{"compound": "AlBMo MAB phase", "space_group": "Cmcm", "system": "(0 1 0) surface", "method": "DFT-r2SCAN", "remark": "on (010), nearest to Al", "barrier to splitting gaseous H2 in r2SCAN [eV]": 0.24, "transition-state energy for splitting H2 in r2SCAN [eV]": 0.24, "energy of H2's fragments side by side in r2SCAN [eV]": -1.22}
{"compound": "marcasite-type ruthenium diantimonide", "system": "(1 0 1) surface", "method": "DFT-r2SCAN", "remark": "on (101), nearest to Ru", "barrier to splitting gaseous H2 in r2SCAN [eV]": 0}
{"compound": "Ba3O2Te", "space_group": "Immm", "system": "(0 1 1) surface", "method": "DFT-r2SCAN", "remark": "on (011), with the saddle 0.03 eV below the gas", "barrier to splitting gaseous H2 in r2SCAN [eV]": 0}
{"compound": "VCrC2", "space_group": "R-3m", "system": "(10-14) surface", "method": "DFT-r2SCAN", "remark": "on (10−14), next to C and Cr", "barrier to splitting gaseous H2 in r2SCAN [eV]": 0.46, "barrier to splitting adsorbed H2 in r2SCAN [eV]": 0.54, "transition-state energy for splitting H2 in r2SCAN [eV]": 0.46, "energy of H2's fragments side by side in r2SCAN [eV]": 0.24}